Computed values

Compound & Space group & Case & Method & Result \\
\hline
MgCdSn₂Si₄O₁₂ & C2 & - & r2SCAN meta-GGA & calculated energy band gap 3.72 eV \\
(001) ordered Sc₀.₅Al₀.₅N surface & I4₁/amd & 4.2 Å thick & GGA-PBE & CBM depth below vacuum 2.35 eV \\
(100) ordered Ta₀.₅Nb₀.₅P surface & Imm2 & 6.7 Å thick & HSE03 & calculated energy band gap 0.00 eV \\
ThNi2P2 & P4/nmm & (100) surface, 10.2 Å film & GGA-PBEsol & specific surface energy 1.44 J m-2 \\